Calculated properties

harmonic transition-state theory on r2SCAN+rVV10//rev-vdW-DF2 predicts that the surface reaction of acac ligands with adsorbed N2H4 to adsorbed Hacac and NH2NH on Ni(111) (Hacac: acetylacetone (enol), acac: acetylacetonate) (remark: the same calculation in rev-vdW-DF2 missed its lab check on barriers) has a log10 k_fwd (s⁻¹ per site, unit coverages) at 200 °C of 7.2, a log10 k_fwd (s⁻¹ per site, unit coverages) at 300 °C of 8.1, a log10 k_fwd (s⁻¹ per site, unit coverages) at 400 °C of 8.7 and a log10 of the reverse rate constant in s⁻¹ at 300 °C, per site at unit coverages of 8.6. HSE06+D3(BJ)//r2SCAN+rVV10 gives one Mo adatom on F/Si(100)-(2×1) with F–Si–Si–F dimers (with any surface reaction taken into account) (remark: the same calculation in r2SCAN+rVV10 missed its lab check; an atom lies within the surface; it reacts with the surface, and a lower structure may well be missing) an adatom adsorption energy vs. free atom, sign chosen so that positive means bound of 2.77 eV.